We ran r²SCAN on tetragonal LaPdAsO (space group P4/nmm, No. 129) and found that its reflectivity at 450 nm is 35 %, its reflectivity at 550 nm is 33 %, its reflectivity at 633 nm is 20 % and its reflectivity at 650 nm is 17 %. We ran r²SCAN on tetragonal V2Sb (space group I4/mmm, No. 139) and found that its 3d-projected local density of states at the Fermi level per eV per vanadium atom is 0.48, its 5s-projected local density of states at the Fermi level per eV per antimony atom is 0.006 and its 5p-projected local density of states at the Fermi level per eV per antimony atom is 0.12. When monoclinic La8In (space group C2/m, No. 12) is calculated with r²SCAN, the average Bader volume per La atom is 34.4 Å³ and the average Bader volume per In atom is 39.2 Å³. We ran HSE06 on orthorhombic Na5PS4Cl2 (space group Amm2, No. 38) and found that its theoretical E_g (direct) is 3.95 eV and its theoretical electronic band gap E_g with SOC included is 3.92 eV. We ran r²SCAN+rVV10 on orthorhombic La5Sn2Se2 (space group Cmce, No. 64) and found that its electronic density of states at the Fermi level N(E_F) is 0.65 per eV per atom. We ran r²SCAN on HfRuSb (space group F-43m) and found that its n(Hf 5d) per atom summed over filled states is 2.8, its occupied Hf 5d band center relative to the Fermi level is -2.02 eV, its n(Ru 4d) per atom summed over filled states is 7.6, its occupied Ru 4d band center relative to the Fermi level is -1.95 eV, its n(Sb 5s) per atom summed over filled states is 1.5 and its occupied Sb 5s band center relative to the Fermi level is -9.88 eV. When Ni5RhGa2 (space group Pbam) is calculated with r²SCAN, the 3d-projected local density of states at the Fermi level per eV per nickel atom is 0.58, the 4d-projected local density of states at the Fermi level per eV per rhodium atom is 0.66, the 4s-projected local density of states at the Fermi level per eV per gallium atom is 0.14 and the 4p-projected local density of states at the Fermi level per eV per gallium atom is 0.13. We ran r²SCAN on monoclinic LaGaSn (space group Cc, No. 9) and found that its imaginary part of the interband dielectric function at 0.5 eV is 51, its imaginary part of the interband dielectric function at 0.75 eV is 47, its imaginary part of the interband dielectric function at 1 eV is 35, its imaginary part of the interband dielectric function at 1.25 eV is 29, its imaginary part of the interband dielectric function at 1.5 eV is 21 and its imaginary part of the interband dielectric function at 2 eV is 21.